Computed values

HSE run on magnesium tin selenide (Mg4SnSe5) (R-3m), [0001]–[11-20] shear strain: +2.25% finished: calculated energy band gap = 1.4 eV
GGA-PBEsol run on indium gallium phosphide (InGaP2) (P3m1), +0.75% isotropic strain within the (0001) plane finished: calculated energy band gap = 0.5 eV [experiment: unstrained Ga0.5In0.5P (alloy, F-43m): band gap = 1.9 eV (298 K, direct, random alloy (disordered Ga/In))]